Calculated properties

A freestanding 0.68-nm-thick (11-20)-oriented thin film of Ru (ruthenium) (#194) (5 layers of atoms, upper face decorated with ordered nitrogen adatoms at an areal density of 5 nm⁻²) was studied in PBEsol on rescaled r²SCAN geometries (remark: functionals differ widely on its moments), where its Fermi-level DOS normalized per conductor atom equals 1.25 states/(eV atom). Within DFT (r2SCAN), a free-standing [110] nanowire (d = 0.63 nm) of Al3Ru2 (#139) (Al6Ru4 per period, 10 atoms in total) (remark: magnetic here, unlike the bulk, perhaps spuriously) is found to have a g(EF), electronic density of states per atom at the Fermi level of 0.468 states/(eV atom). Randomly placed Zr atoms on Si sites in NiSi (Pnma) (12.0 per 100 lattice sites, or 24% of the Si sites) was studied in LDA on PBEsol geometries (remark: the lattice partly rebuilt itself on relaxing; a cell changed shape, which a film might not allow; not fully relaxed), where its g(EF), electronic density of states per atom at the Fermi level equals 0.46 states/(eV atom). A free-standing [100] nanowire (d = 0.62 nm) of TaC (tantalum carbide) (#225) (Ta6C6 per period, 12 atoms in total) was studied in PBEsol on rescaled r²SCAN geometries, where its g(EF), electronic density of states per atom at the Fermi level equals 0.538 states/(eV atom).